Calculations on Cr₃C₂(001) (Pnma) grown on Si₃N₄(101̄0) (P31c) with r2SCAN+rVV10 (remark: this method failed a lab check: work of separation) yield a work of separation per unit area of 3.17 J/m2.

With HSE06 + spin-orbit coupling, we obtain for the Al₀.₃₁₂₅Ga₀.₆₈₇₅N/GaN interface, coherently strained to (101̄0)-oriented GaN (remark: this method failed a lab check: barrier for holes) a ΔEv (Al₀.₃₁₂₅Ga₀.₆₈₇₅N relative to GaN) of -0.173 eV.

Calculations on Pm-3m RuAl(100) on P6/mmm YCu5(10-10) with r2SCAN+rVV10 yield a work of separation per unit area of 4.04 J/m2, a smallest cross-interface atomic separation of 2.48 angstrom and a contact potential difference (CPD) of 1.16 eV.

With DFT (r2SCAN), we obtain for a Zr₂Ni contact on 3C-SiC(001) an interfacial energy σ of 1.08 J/m2.

With r2SCAN with HSE06 band edges, we obtain for the AlNi–a-HfO₂ interface (remark: a learned potential made the glass; doubtful) a p-type SBH of 4.072 eV.

With r2SCAN with HSE06 band edges, we obtain for a VAu₂ contact on CdS(101̄0) (remark: this method failed its lab check) an n-type SBH of 0.34 eV and a p-type SBH of 1.83 eV.

With r2SCAN with HSE06 band edges, we obtain for a NiSi₂ contact on Si(111), with segregated La (remark: this method failed its lab check) an n-type SBH of 0.71 eV and a p-type SBH of 0.41 eV.

Calculations on ZnSe(110) (F4̄3m)/BaTiO₃(110) (P4mm) with r2SCAN+rVV10 with HSE06 band edges yield a ΔEv (ZnSe relative to BaTiO₃) of 2.63 eV and a ΔEc (ZnSe relative to BaTiO₃) of 1.69 eV.

Calculations on Mg impurity on the Ga site at the interface between TiN(111) and GaN(101̄0) (2D concentration of 3.03×10¹⁴ atoms per cm²) with DFT (r2SCAN) (remark: a lone dopant may differ; an idealized interface; this method failed its lab check on Si and Ge) yield a dopant-induced shift of the electron Schottky barrier of 0.84 eV.

Calculations on the RuAl(100) (Pm3̄m)/Li₂S(111) (Fm3̄m) contact with r2SCAN+rVV10 with HSE06 band edges (remark: this method failed a lab check: a barrier's change between two metals on one substrate) yield an n-type SBH of 1.29 eV and a p-type SBH of 3.03 eV.

Calculations on Pt(111) bonded to V-terminated SrVO₃(001) (cubic perovskite type) with r2SCAN+rVV10 yield an equilibrium interface separation deq of 2.27 angstrom.

Calculations on Ti(0001) bonded to CaF₂(110) (fluorite type) with r2SCAN+rVV10 with HSE06 band edges yield an n-type SBH of 2.74 eV.